First-principles data

| Compound | Space group | Method | Result |
|---|---|---|---|
| orthorhombic RbLaNb<sub>2</sub>O<sub>7</sub> | Imma | r²SCAN | average Bader volume per Rb atom 27.7 Å^3; average Bader volume per La atom 17.2 Å^3; average Bader volume per Nb atom 9.3 Å^3; average Bader volume per O atom 14.9 Å^3 |
| monoclinic Co<sub>3</sub>Ga<sub>4</sub> | C2/m | r²SCAN | average Bader volume per Co atom 12.3 Å^3; average Bader volume per Ga atom 13.8 Å^3 |
| Cr2MnGeN | I4/mcm | r²SCAN | average Bader volume per Cr atom 10.5 Å^3; average Bader volume per Mn atom 10.8 Å^3; average Bader volume per Ge atom 18.5 Å^3; average Bader volume per N atom 9.7 Å^3 |
| cubic GeF<sub>3</sub> | Fm-3m | r²SCAN | average Bader volume per Ge atom 9.8 Å^3; average Bader volume per F atom 15.9 Å^3 |
| C4H6N8S2 | P21/c | r²SCAN+rVV10 | average Bader volume per C atom 8.3 Å^3; average Bader volume per H atom 6.0 Å^3; average Bader volume per N atom 12.4 Å^3; average Bader volume per S atom 24.3 Å^3 |
| orthorhombic Zr<sub>5</sub>C<sub>4</sub>N | Immm | r²SCAN | average Bader volume per Zr atom 11.5 Å^3; average Bader volume per C atom 14.5 Å^3; average Bader volume per N atom 13.4 Å^3 |
| monoclinic Ca<sub>2</sub>CuGa | P2<sub>1</sub>/m | r²SCAN | average Bader volume per Ca atom 16.6 Å^3; average Bader volume per Cu atom 31.0 Å^3; average Bader volume per Ga atom 36.6 Å^3 |
| orthorhombic YRhSn<sub>2</sub> | Cmcm | r²SCAN | average Bader volume per Y atom 16.5 Å^3; average Bader volume per Rh atom 22.1 Å^3; average Bader volume per Sn atom 24.2 Å^3 |
| orthorhombic La<sub>2</sub>Rh<sub>3</sub> | Fdd2 | r²SCAN | average Bader volume per La atom 21.4 Å^3; average Bader volume per Rh atom 21.3 Å^3 |
| tetragonal Zr<sub>2</sub>TiNi | P4mm | r²SCAN | average Bader volume per Zr atom 20.2 Å^3; average Bader volume per Ti atom 13.3 Å^3; average Bader volume per Ni atom 18.7 Å^3 |
| quadruple perovskite BiCu<sub>3</sub>Cr<sub>4</sub>O<sub>12</sub> | Im-3 | r²SCAN+U | average Bader volume per Bi atom 14.3 Å^3; average Bader volume per Cu atom 9.4 Å^3; average Bader volume per Cr atom 6.9 Å^3; average Bader volume per O atom 10.4 Å^3 |
| tetragonal Ba<sub>3</sub>FeSbO<sub>7</sub> | I4mm | r²SCAN+U | average Bader volume per Ba atom 22.9 Å^3; average Bader volume per Fe atom 8.1 Å^3; average Bader volume per Sb atom 8.8 Å^3; average Bader volume per O atom 13.7 Å^3 |
| orthorhombic Nd<sub>3</sub>Pd<sub>6</sub>Sb<sub>5</sub> | Pmmn | r²SCAN | average Bader volume per Nd atom 20.5 Å^3; average Bader volume per Pd atom 20.2 Å^3; average Bader volume per Sb atom 24.5 Å^3 |
| orthorhombic La<sub>2</sub>CoCu | Amm2 | r²SCAN | average Bader volume per La atom 25.2 Å^3; average Bader volume per Co atom 23.3 Å^3; average Bader volume per Cu atom 22.4 Å^3 |
| monoclinic CaAg<sub>2</sub>Ge | Cm | r²SCAN | average Bader volume per Ca atom 14.2 Å^3; average Bader volume per Ag atom 23.4 Å^3; average Bader volume per Ge atom 22.4 Å^3 |
| Li3Ce2NpS6 | C2/m | r²SCAN | average Bader volume per Li atom 4.1 Å^3; average Bader volume per Ce atom 20.0 Å^3; average Bader volume per Np atom 20.6 Å^3; average Bader volume per S atom 32.4 Å^3 |
| ScPdCuSn | F-43m | r²SCAN | average Bader volume per Sc atom 10.8 Å^3; average Bader volume per Pd atom 20.5 Å^3; average Bader volume per Cu atom 15.6 Å^3; average Bader volume per Sn atom 20.7 Å^3 |
| Mg5Au6In | Immm | r²SCAN | average Bader volume per Mg atom 5.7 Å^3; average Bader volume per Au atom 28.0 Å^3; average Bader volume per In atom 18.0 Å^3 |
| RbBe2MoF8 | R-3 | r²SCAN+U | average Bader volume per Rb atom 26.9 Å^3; average Bader volume per Be atom 1.3 Å^3; average Bader volume per Mo atom 12.6 Å^3; average Bader volume per F atom 15.4 Å^3 |
| tetragonal Rb<sub>2</sub>AgLuF<sub>6</sub> | I4/m | r²SCAN | average Bader volume per Rb atom 26.1 Å^3; average Bader volume per Ag atom 19.5 Å^3; average Bader volume per Lu atom 11.6 Å^3; average Bader volume per F atom 16.3 Å^3 |
| Zr6TiGa2 | P-62m | r²SCAN | average Bader volume per Zr atom 19.1 Å^3; average Bader volume per Ti atom 22.5 Å^3; average Bader volume per Ga atom 26.2 Å^3 |
| triclinic KPbO<sub>2</sub> | P-1 | r²SCAN | average Bader volume per K atom 19.0 Å^3; average Bader volume per Pb atom 20.5 Å^3; average Bader volume per O atom 15.7 Å^3 |
| cubic Rb<sub>3</sub>Sn<sub>4</sub>Br<sub>12</sub> | Im-3 | r²SCAN+rVV10 | average Bader volume per Rb atom 31.8 Å^3; average Bader volume per Sn atom 21.1 Å^3; average Bader volume per Br atom 41.1 Å^3 |
| orthorhombic IrSbS | Pca2<sub>1</sub> | r²SCAN | average Bader volume per Ir atom 19.0 Å^3; average Bader volume per Sb atom 19.0 Å^3; average Bader volume per S atom 18.0 Å^3 |
| orthorhombic Pd<sub>14</sub>AuSn | Amm2 | r²SCAN | average Bader volume per Pd atom 15.3 Å^3; average Bader volume per Au atom 17.3 Å^3; average Bader volume per Sn atom 14.7 Å^3 |
| ZrO2 | Pbca | r²SCAN | average Bader volume per Zr atom 10.3 Å^3; average Bader volume per O atom 14.9 Å^3 |
| Sr2Ni15Zn2 | R-3m | r²SCAN | average Bader volume per Sr atom 15.9 Å^3; average Bader volume per Ni atom 12.9 Å^3; average Bader volume per Zn atom 11.6 Å^3 |
| tetragonal CuAu<sub>4</sub> | I4/mmm | r²SCAN | average Bader volume per Cu atom 10.8 Å^3; average Bader volume per Au atom 17.7 Å^3 |
| tetragonal Er<sub>2</sub>Pd<sub>2</sub>In | P4/mbm | r²SCAN | average Bader volume per Er atom 15.9 Å^3; average Bader volume per Pd atom 23.9 Å^3; average Bader volume per In atom 26.6 Å^3 |
| hexagonal Cr<sub>4</sub>ZnGeC<sub>2</sub> | P-6m2 | r²SCAN | average Bader volume per Cr atom 9.8 Å^3; average Bader volume per Zn atom 17.8 Å^3; average Bader volume per Ge atom 18.4 Å^3; average Bader volume per C atom 10.3 Å^3 |
| K3NaU2Te6 | C2/m | r²SCAN+rVV10 | average Bader volume per K atom 22.5 Å^3; average Bader volume per Na atom 10.3 Å^3; average Bader volume per U atom 23.1 Å^3; average Bader volume per Te atom 51.2 Å^3 |
| Ra2NpS6 | P42/nmc | r²SCAN+rVV10 | average Bader volume per Ra atom 29.6 Å^3; average Bader volume per Np atom 18.5 Å^3; average Bader volume per S atom 27.5 Å^3 |